- Ir1 Rh3 Sc2 (P63/mmc): r2SCAN meta-GGA formation energy from the elements -0.77 eV/atom
- Ac2 Pt1 (Pnma): r2SCAN meta-GGA formation energy from the elements -0.87 eV/atom
- NdTaO4 (C2/c): r2SCAN meta-GGA formation energy from the elements -3.50 eV/atom
- Ac1 Os1 (Cmcm): DFT (PBE) formation energy from the elements 0.04 eV/atom
- BaP3 (C2/m): r²SCAN+rVV10 formation energy from the elements -0.82 eV/atom
- Pd1 Tl1 (Pm-3m): r2SCAN meta-GGA formation energy from the elements -0.15 eV/atom
- PbBi2S4 (R-3m): r²SCAN+rVV10 formation energy from the elements -0.49 eV/atom
- I2 O1 Pa1 (R3m): r²SCAN+rVV10 formation energy from the elements -2.22 eV/atom